Formula, Symmetry, Theory, Result
AuCu2Mg, F222, r²SCAN, B0 119 GPa
Ru6Pt, C2/m, PBEsol, "density of states N(E) averaged over approximately EF ± 0.2 eV 1.002 states/eV per atom; Voigt–Reuss–Hill shear modulus 205.9 GPa; Hill Young's modulus EH 512.6 GPa; Hill-averaged Poisson ratio 0.245; polycrystalline longitudinal elastic wave velocity vl 6.600 km s⁻¹; speed of sound (shear waves, polycrystal) 3.835 km s⁻¹"